DFT results

TPSS predicts that Sc2NbVSi4 (Pm) (SL with (m, n) = (1, 1)) has a density of states within about 0.4 eV of the Fermi energy of 0.437 states/eV per atom.